Formula  Space group  Functional  Theoretical electronic band gap [eV]  measured
diyttrium trisulfide  P-4m2  DFT (r2SCAN)  0.74  Y2S3 (monoclinic, P21/m): band gap 2.58 eV